crystal, case, theory, remark, switching barrier [meV per 8-atom cell]
an NbOI2-type monolayer of NbOCl2, uniform polarization reversal at fixed lattice, r2SCAN, not checked against measurements, 30.43